r2SCAN with a full core hole predicts that an O atom (neighbours Ga at 1.86 Å (which has 5 O), Ga at 1.89 Å (6 O), Ga at 1.94 Å (5 O)) in amorphous In-Ga mixed oxide with a molar In-to-Ga ratio of 1:2 (defect-free, quenched sample 2, 1 eV broadening, energy scale calibrated to ZnO's measured peak) (remark: such values missed their lab check; a learned potential made the glass) has an O K-edge XANES onset energy at σ = 0.25 Mb of 532.78 eV, an O K-edge XAS centroid (528–548 eV) of 538.87 eV, an E_peak (O K-edge XAS, peak 1 of 3) of 534.3 eV, an absorption peak position E_peak at the O K edge (peak 2 of 3) of 539.4 eV and an O K-edge absorption peak energy (3rd of 3 peaks) of 544.7 eV.
optB88-vdW//rev-vdW-DF2 predicts that the reaction Ni(acac)2* → Ni(CH3C(O)CC(CH3)O)(acac)* + H* on Al/Ni-terminated NiAl(110) precovered with 3.0 C2H5 per nm² (1.64 nm² cell, acac: acetylacetonate) (remark: the same calculation in rev-vdW-DF2 missed its lab check on clean surfaces' barriers) has a reaction barrier measured from the adsorbed reactant of 2.10 eV and a TS energy shift, covered minus clean surface, gas-referenced of -0.18 eV.
optB88-vdW on rev-vdW-DF2 geometries gives an ordered monolayer of the aminosilane C10H12F5NSi (O-H* + R-SiMe2(NMe2) → O-SiMe2R* + HNMe2, R = pentafluorophenyl) on hydroxyl-terminated α-Al2O3(0001) (bridging OH, 15.3 nm⁻²) (3.41 molecules per nm², 2 per cell) (remark: not checked against measurements; includes a rearrangement of the surface) a ΔE_rxn per molecule (vs uncoated surface + gas, negative if favourable) of 0.82 eV.
HISS gives H interstitial in amorphous In-Si-Zn-O (In:Si:Zn = 3:1:2) (145-atom sample no. 6) (remark: a learned potential made the glass; the activation energy is too high, to judge by measurements on In-Ga-Zn oxides) a percolation barrier for migration, referenced to the deepest site, charge +1 of 1.29 eV.